adsorbate-free Ru(0001), surface Ru atom (bonded to 9 Ru, and to 2 C of the adsorbate; 0.1 Å above the adsorbate-free surface's top heavy atom; one of 2 alike) beside intact adsorbed RuCp2, 0.99 nm⁻² coverage; r2SCAN ΔSCF on r2SCAN+rVV10 geometries (remark: its lab check passed, but had no case like this; partly dissociated, with a bond stretched by over 18%); E_B(Ru 3d5/2) (E_F = 0, calibrated to one experimental line): 279.72 eV; E_B(Ru 3d5/2) − E_B(substrate Ru 3d5/2): -0.28 eV; Ru 3d5/2 initial-state shift vs. the substrate line: -0.32 eV; final-state term of ΔE_B(Ru 3d5/2) relative to the substrate peak: 0.04 eV
OH-terminated m-HfO2(-111) (terminal OH: 2.3 nm⁻², bridging OH: 2.3 nm⁻²), Ru atom (bonded to 8 C) of intact adsorbed RuCpEt(CO)2, 0.76 nm⁻² coverage; HSE06 ΔSCF on r2SCAN+rVV10 geometries (remark: its lab check passed, but had no case like this; its calibration, in a metal, may not carry over; less sure for a transition metal in a compound); Ru 3d5/2 BE (vs. E_vac of the adsorbate-free surface, one-point calibration to experiment): 287.22 eV